Simulation summary

Task: estimate the HSE06 + transition-state theory with r2SCAN prefactors result for interstitial hydrogen in amorphous indium gallium zinc oxide (In:Ga:Zn = 2:1:2) (remark: a learned potential made the glass; the activation energy is too high, to judge by measurements).
Answer: sample-to-sample standard deviation of the diffusion activation energy, charge +1, 100–400 °C 0.20 eV